Computed values

We ran rev-vdW-DF2 on the CH2CCH adsorbate on Cu(111) and found that its smallest bond length between C of the adsorbate and Cu of the surface is 2.10 Å, its d_max(C-H) within the adsorbate is 1.10 Å and its longest C-C bond length in the adsorbate is 1.37 Å.